{"formula": "BaGe2 (barium digermanide)", "sg": "I4/mmm, #139", "xc": "GGA-PBEsol", "density [g cm⁻³]": 6.225, "mean NN distance [angstrom]": 2.964, "unit cell dimension a [angstrom]": 3.607, "c [angstrom]": 11.59, "min. NN distance for Ba [angstrom]": 3.403, "observed": "BaGe2 (orthorhombic BaSi2 type, Pnma): density = 5.14 g/cm³"}
{"formula": "CaCu2O3", "sg": "Pmmn, #59", "case": "uniaxially strained by +1.5% along [100]", "xc": "PET-OMAD-S (machine-learned potential)", "E(ε) − E(0) [meV per atom]": 1.156, "uniaxial tensile stress (negative in compression) [GPa]": 2.124}
{"formula": "Ba2TlPCl2", "sg": "P-6m2", "case": "+4.5% biaxial strain in the (0001) plane, other dimensions held", "xc": "MS2", "E(ε) − E(0) [meV per atom]": 26.19, "average of the two in-plane principal stresses (tension taken as positive) [GPa]": 2.607}
{"formula": "Ag2In2GaSn3", "sg": "C222", "xc": "GGA-PBEsol", "remark": "doubtful", "density of electronic states g(E) within roughly 0.2 eV on either side of the Fermi level [states/eV per atom]": 0.365}
{"formula": "CsUAuTe3", "sg": "Cmcm, #63", "case": "(010) biaxial strain, ε = +2.4%", "xc": "HSE", "largest atomic spin magnetic moment [μB]": 2.063}
{"formula": "Pb4Sn3S7", "sg": "Imm2, #44", "case": "uniaxially strained by -4.5% along [100]", "xc": "HSE12", "E(ε) − E(0) [meV per atom]": 15.14, "uniaxial tensile stress (negative in compression) [GPa]": -3.658}
{"formula": "C8H32B6CrO2", "sg": "P21/c, #14", "case": "P = 4.5 GPa", "xc": "rVV10", "remark": "not the ground state; without LO-TO splitting", "highest phonon wavenumber at q = 0 (without LO–TO splitting) [cm^-1]": 3106}
{"formula": "InGa3BP5", "sg": "R3m, #160", "case": "(11-20) biaxial strain, ε = -1.5%", "xc": "HSE", "strain component in the direction normal to (11-20) [%]": 0.977}